{"formula": "SiC (polytype 3C, space group F-43m, dopant V, Si-site dopant occupancy 3.12%, concentration 1.5×10²¹ cm⁻³)", "case": "periodic array of neutral dopants, at the undoped r2SCAN lattice, a competing form, site symmetry -43m", "xc": "r2SCAN", "remark": "not checked against measurements", "energy relative to the preferred configuration with -42m site symmetry [eV]": 0.12, "average bond length around V [angstrom]": 1.963, "V offset from the regular lattice position [angstrom]": 0.00, "spin magnetic moment per dopant atom [μB]": 1}